Simulation summary

Calculations on diffusion of the interstitial C along the coincidence interface of tetragonal MoSi2(110) with N-terminated wurtzite AlN(000-1) (periodic interface cell with 4:9 surface cells, 0.1° between the lattices, AlN strain -2.8% × -3.1%) with RPBE (remark: the same calculation in r2SCAN missed its lab check; an idealized interface) yield a segregation energy from the same defect in bulk MoSi2 (negative if bound) of -3.15 eV.

With RPBE, we obtain for diffusion of the pair of substitutional S and a vacancy on Si sites along the coincidence interface of tetragonal MoSi2(110) with N-terminated WC-type TaN(0001) (periodic interface cell with 4:9 surface cells, 0.1° between the lattices, TaN strain 2.8% × 2.5%) (remark: the same calculation in r2SCAN missed its lab check; an idealized interface) a segregation energy from the same defect in bulk MoSi2 (negative if bound) of -1.27 eV.

With DFT (PBEsol), we obtain for diffusion of the pair of substitutional Sb and a vacancy on Si sites along the (103)[010] symmetric tilt grain boundary in C11b MoSi2 (remark: not checked against measurements) a segregation energy from the same defect in bulk MoSi2 (negative if bound) of -1.28 eV.

Calculations on diffusion of the pair of substitutional As and a vacancy on Si sites along the coincidence interface of tetragonal MoSi2(110) with Ti-terminated TiN(111) (periodic interface cell with 4:9 surface cells, 0.1° between the lattices, TiN strain 0.9% × 0.6%) with RPBE (remark: the same calculation in r2SCAN missed its lab check; an idealized interface) yield a segregation energy from the same defect in bulk MoSi2 (negative if bound) of -1.15 eV.